Simulation summary

## free-standing Hf0.5Zr0.5O2 slab (parent phase: polar orthorhombic Pca21, orientation: (101), cation layers: 8), polar axis c, Hf and Zr in alternate planes, with 1 × (NH2⁻ added on the positive face and H⁺ added on the negative face) per 37 Å² cell
one-shot HSE06 on r²SCAN+rVV10 orbitals and geometries results
remark: not checked against measurements; sensitive to the arrangement of H; the k-mesh can miss a band edge
ionization energy (IE) of the surface toward which the polarization points: 6.89 eV
IP (P⁻ surface): 6.47 eV
electron affinity χ of the positively poled surface: 1.74 eV
EA of the negatively polarized surface: 1.32 eV
calculated E_gap (counting any surface states): 5.2 eV

## m-HfO2 (-101) slab in vacuum (P21/c, 8 cation layers), with 1 × (O replaced by 2 F) on each face per 35 Å² cell
one-shot HSE06 on r²SCAN+rVV10 orbitals and geometries results
remark: this method missed its lab check; the k-mesh can miss a band edge
bulk-referenced ionization potential (average of the two surfaces): 9.46 eV

## free-standing ZrO2 slab (parent phase: polar orthorhombic Pca21, orientation: (011), cation layers: 8), polar axis c, with 1 × (3 O replaced by 2 N) on each face per 38 Å² cell
one-shot HSE06 on r²SCAN+rVV10 orbitals and geometries results
remark: this method missed its lab check; it may have no barrier to the lower form; only metastable; the k-mesh can miss a band edge
ionisation energy from the bulk band edge (polarisation's positive face): 6.50 eV
ionisation potential from the bulk valence band maximum at the negatively polarised face: 7.44 eV